DFT results

- Ba1 Cu1 P3 Si2 in P2$_1$/m, monoclinic, vacant silicon site (Va$_{Si}$): r²SCAN with HSE06 band edges (remark: further charges may be stable) luminescence band width at 300 K for capture of an electron by the defect with charge +2 0.27 eV